BiAs3O6 [P-3]; r2SCAN+rVV10; exfoliation energy: 18.5 meV/Å²
gallium selenide [C2/m]; r2SCAN+rVV10; exfoliation energy: 15.1 meV/Å²